Q: What does HSE give for Te at the S position in niobium sulfide (Nb5S4) [I4/m, tetragonal] (1 out of 12)?
A: The substitution energy is 1.53 eV.

Q: What does LAK give for NiY6SiGe [P-6, hexagonal]?
A: The density of states within about 0.4 eV of the Fermi level is 1.148 states/eV per atom.

Q: What does LDA give for indium aluminum phosphide (InAl3P4) [Pmm2, orthorhombic]?
A: The volume is 21.1 Å³ per atom.

Task: estimate the rev-vdW-DF2 result for Cl at the Ga position in hexagonal gallium telluride [P6_3/mmc, hexagonal] (1 out of 16) (remark: doubtful: it includes the strain energy of another functional's geometry).
Answer: substitution energy 0.56 eV

Q: What does HSE give for the (10-10) face of CaAg2Ga intermetallic [R-3m, rhombohedral] (7.8 Å thick layer) (remark: doubtful: it includes the strain energy of another functional's geometry)?
A: The surface energy is 0.76 J/m².

Q: What does r²SCAN give for NiTeO2 [R-3m]?
A: The density of states within about 0.4 eV of the Fermi level is 0.275 states/eV per atom and the largest spin moment on one atom is 1.621 μB.

Q: What does rMS-RPBEl give for the (110) surface of Rh4Co5 [I4/mmm] (10.8 Å film)?
A: The density of states within about 0.2 eV of the Fermi level is 1.116 states/eV per atom, the spin polarisation near the Fermi level is -23.23 % and the largest spin moment on one atom is 2.005 μB.

Task: estimate the GGA-PBEsol result for MgAu7Al2 intermetallic [I4/mmm, tetragonal].
Answer: volume 17.6 Å³ per atom

Q: What does GGA-PBEsol give for the (101) face of ErV2Ga4 intermetallic [I4/mmm, tetragonal] (4.0 Å thick layer)?
A: The mean distance to the nearest neighbour is 2.460 Å, the distance between the film's outermost nuclei is 2.595 Å and the shortest distance between two atoms is 1.854 Å.

Q: What does GGA-PBEsol give for indium bismuth selenide (In3BiSe) [P2_1/m, monoclinic]?
A: The bulk modulus is 25 GPa.

Task: estimate the HSE result for the (110) surface of Li2CaBr4 [C2/m] (4.0 Å film).
Answer: ionization potential 7.65 eV

Task: estimate the EV93 result for Ga at the Al position in YRu3AlSn intermetallic [P-6m2, hexagonal] (1 out of 6).
Answer: density of states within about 0.4 eV of the Fermi level 1.152 states/eV per atom